Simulation summary

- HfNbSnB in P3̄m1: r2SCAN meta-GGA states at the Fermi level per eV per atom of its element (Hf 5d) 0.42, states at the Fermi level per eV per atom of its element (Nb 4d) 1.03, states at the Fermi level per eV per atom of its element (Sn 5s) 0.025, states at the Fermi level per eV per atom of its element (Sn 5p) 0.20, states at the Fermi level per eV per atom of its element (B 2p) 0.074
- Mg4Pt2GaAl in P-6m2: r2SCAN meta-GGA field gradient Vzz (Ga) 14.8 ×10²¹ V/m², field gradient's asymmetry (Ga) 0.00, quadrupole coupling size (Ga) 61.3 MHz, highest NQR line (Ga) 30.6 MHz, field gradient Vzz (Al) 5.36 ×10²¹ V/m², field gradient's asymmetry (Al) 0.00
- Y₆SiAs₂S₃ in C2/m: r2SCAN meta-GGA absorption of a small sphere in water (400 to 700 nm) 14 μm²/μm³, absorption of a small sphere in water (700 to 1350 nm) 17 μm²/μm³
- Hf2Ni2Ir4B in I4/mmm: r2SCAN meta-GGA (remark: metallic, and in good metals electrons carry most of the heat) bulk over shear modulus 2.35, longitudinal sound speed 4.93 km/s, transverse sound speed 2.57 km/s, mean sound speed 2.88 km/s, Debye temperature 358 K, minimum lattice thermal conductivity 0.98 W/(m K)
- Ba₂PdGa₃ in Fmmm: r2SCAN meta-GGA formation energy -0.6 eV per atom
- zinc oxide in R3m: HSE06 hybrid DFT computed least direct gap 2.49 eV, computed band gap with spin-orbit coupling 2.47 eV; vs experiment: ZnO (hexagonal): band gap 3.2 eV (300 K, direct); ZnO (wurtzite, P63mc): band gap 3.4 eV (300 K)
- Ca₂YPt₇P₃ in I4̄m2: r2SCAN meta-GGA states at the Fermi level 0.31 per eV per atom
- LaYFe₂Si₄ in Pm: r2SCAN meta-GGA plasma frequency 2.02 eV, rms Fermi velocity 2.63 ×10⁵ m/s, resistivity times mean free path 34.2 ×10⁻¹⁶ Ω m², lowest plasma frequency 1.64 eV, highest plasma frequency 2.38 eV, resistivity times mean free path along best axis 24.7 ×10⁻¹⁶ Ω m²
- YAgSnS₃ in Pnma: r2SCAN meta-GGA energy above hull 49 meV/atom, cohesive energy 4.35 eV/atom, density 4.73 g/cm³, formation energy with spin-orbit coupling -1.156 eV/atom
- C₂₄H₄₈N₂O₂ in P1̄: r²SCAN+rVV10 electron effective mass 2.20 electron masses
- ZrOsP in Pnma: r2SCAN meta-GGA electrons per atom (filled shells, Zr 4d) 3.2, band centre from the Fermi level (filled shells, Zr 4d) -3.04 eV, electrons per atom (filled shells, Os 5d) 7.0, band centre from the Fermi level (filled shells, Os 5d) -3.18 eV, electrons per atom (filled shells, P 3p) 3.5, band centre from the Fermi level (filled shells, P 3p) -5.55 eV
- Sr₂SnBiP in P2₁/m: r²SCAN shifted to the HSE06 gap+SOC refractive index at long wavelengths 3.48, electronic permittivity 12.1, refractive index at 589 nm 3.80, birefringence at long wavelengths 0.923, birefringence at 589 nm 1.010, onset of direct absorption at 1 per μm 0.83 eV
- Ti₈PtSn₂ in C2/m: r2SCAN meta-GGA nearest neighbours (Ti–Pt) 2.53 Å, nearest neighbours (Ti–Ti) 2.68 Å, nearest neighbours (Ti–Sn) 2.85 Å
- Er2NiAs2 in P63/mmc: r2SCAN meta-GGA reflectance (450 nm) 39 %, reflectance (550 nm) 41 %, reflectance (633 nm) 40 %, reflectance (650 nm) 39 %
- Tl₃LaTe₂O₉ in P6₃/mmc: r2SCAN meta-GGA electrons per atom (filled shells, La 4f) 0.2, band centre from the valence band top (filled shells, La 4f) -2.15 eV, electrons per atom (filled shells, Te 5s) 0.7, band centre from the valence band top (filled shells, Te 5s) -9.31 eV, electrons per atom (filled shells, Te 5p) 1.3, band centre from the valence band top (filled shells, Te 5p) -5.22 eV
- Nb5Ru6Pd in Immm: r2SCAN meta-GGA resistivity times mean free path along worst axis 23.4 ×10⁻¹⁶ Ω m²